First-principles data

B2 MgAg (space group Pm-3m)
functional: DFT (r2SCAN)
formation energy per atom: -0.21 eV atom⁻¹
experimental value: formation enthalpy -37.6 kJ/mol (B2)

Sr2Bi3Nb3O14 (space group P-1)
functional: DFT (r2SCAN)
calculated bandgap energy: 3.71 eV

Fe13Ge2 (space group P-1)
functional: r2SCAN, from the Fermi surface
mean plasma energy ħω_p: 4.03 eV

ZrTi3N3 (space group R3m), double counting: following, bands: r2scan, kelvin: 600, wavelength: 5000
functional: r2SCAN+DMFT at 600 K with no U on the anions
calculated paramagnetic-state gap in the dynamical mean-field theory calculation of optical properties: 0.0 eV
reflectivity at 5000 nm (DMFT): 82 %
optical absorption coefficient α at λ = 5000 nm (DMFT): 24.5 per μm
ratio of DMFT to DFT optical spectral weight up to 0.5 eV: 107 %
α_sol (flat surface, DMFT): 37 %
T_vis of a 10 nm metal film from DMFT: 28 %